DFT results

Task: estimate the GW (G0W0@r2SCAN) result for Si2CN4 (Aea2) (+1.5% shear strain between [001] and [100]).
Answer: calculated band gap 6.86 eV

Q: What does r2SCAN+D3(BJ) give for Sb2Se5Sn (No. 1) (ε_biax = -1.6% in the (001) plane)?
A: The lattice parameter along the a axis is 6.439 Å, the b lattice parameter is 6.738 Å, the unit-cell parameter c is 7.043 Å, the ρ is 4.802 g/cm^3, the mean nearest-neighbor separation is 2.558 Å and the minimum first-shell distance around Sn is 2.538 Å.

Task: estimate the HSEsol result for CuInZr (No. 216) (at the lattice parameters of ZrAuIn).
Answer: calculated band gap 0.00 eV

Q: What does DD-RSH-CAM give for Al2Se4Te (No. 87)?
A: The calculated band gap is 2.34 eV.

Task: estimate the LDA result for AuCa2Pd (No. 123).
Answer: density of electronic states g(E) within roughly 0.2 eV on either side of the Fermi level 0.448 states/eV per atom and mean magnitude of the group velocity on the Fermi surface 6.750 10⁵ m/s

Task: estimate the r2SCAN0 result for NiAs-type MgTe (P63/mmc).
Answer: calculated band gap 2.50 eV
Experimentally, MgTe (phase not stated) has a band gap of 3.6 eV.

Q: What does r2SCAN give for Ag2As3CuSr3 (No. 155)?
A: The density of electronic states g(E) within roughly 0.4 eV on either side of the Fermi level is 0.161 states/eV per atom, the ω_max(Γ) of the simulation cell is 216.6 cm^-1 and the SrCuAs–SrAgAs mixing energy (P-6m2 endmembers as reference) is -1.984 meV per atom.

Task: estimate the HSE06 result for Cu2O4Si (No. 122) (ε_biax = +1.6% in the (001) plane).
Answer: cell volume per atom 11.4 A^3/atom

Q: What does HSE12s give for GaPtSn2Sr (No. 42)?
A: The calculated band gap is 0.00 eV.

Q: What does HSE06 give for GeSi3 (P2/m)?
A: The wavenumber of the lowest-lying optical phonon at the Brillouin zone centre (negative if imaginary) is 84.36 cm^-1.

Q: What does PBEsol give for LaPdRhY (No. 38)?
A: The cell volume per atom is 22.2 A^3/atom.

Task: estimate the HISS result for CaNi2Zr2 (No. 139).
Answer: cell volume per atom 20.1 A^3/atom

Task: estimate the PBEsol result for Al2NP (No. 156).
Answer: elastic stiffness coefficient c44 44.00 GPa, Poisson's ratio ν_H in the Hill approximation 0.301, calculated Vickers hardness (empirical relation) 8.125 GPa, polycrystalline longitudinal sound velocity 8.292 km/s, isotropic aggregate V_S 4.428 km/s and Debye characteristic temperature from elastic data 597.5 K

Task: estimate the PET-OMat-S+D3(BJ) (machine-learned potential) result for elemental phosphorus (No. 166) (P = 4 GPa).
Answer: wavenumber of the lowest-lying optical phonon at the Brillouin zone centre (negative if imaginary) 87.88 cm^-1

Q: What does SG4 give for AuPt (No. 194)?
A: The ΔH_f is 0.05 eV per atom.

Q: What does HSE06 give for Be3S2SnTe2 (No. 156) (P = 6 GPa)?
A: The cell volume per atom is 18.7 A^3/atom.